DFT results

Within TASK on r2SCAN+rVV10 geometries, a wurtzite Al0.67Sc0.33N(0001) capacitor with short-circuited Mo(110) electrodes (8 cation planes thick, ordered alloy with zigzag chains of the rarer cation, bcc Mo strained to fit the film, abrupt single-domain model, with Al in place of the metal of the electrode's first plane at its top interface, polarized toward the top interface) (remark: not checked against measurements; an electrode reconstructed) is found to have an n-type barrier-height shift at the top interface compared with the unmodified one of -0.01 eV. Within LDA on r2SCAN+rVV10 geometries, (0001)-oriented wurtzite Al0.67Sc0.33N between short-circuited titanium-terminated TiN(111) electrodes (8 cation planes thick, ordered alloy with zigzag chains of the minority cation, rock-salt TiN strained to the film, abrupt single-domain model, Ta replacing the metal in the electrode's first plane at the top interface, P pointing toward the top interface) (remark: not checked against measurements; the electrode is strained by up to 5.6%) is found to have an n-type barrier-height shift at the top interface compared with the unmodified one of -0.17 eV. Within LDA on r2SCAN+rVV10 geometries, a shorted capacitor of wurtzite Al0.67Sc0.33N (0001) between Pt(111) electrodes (8 cation planes thick, ordered alloy with zigzag chains of the rarer cation, fcc Pt strained to fit the film, abrupt single-domain model, with Mo in place of the metal of the electrode's first plane at its top interface, polarized toward the top interface) (remark: not checked against measurements; an electrode reconstructed) is found to have an n-type barrier-height shift at the top interface compared with the unmodified one of -0.67 eV.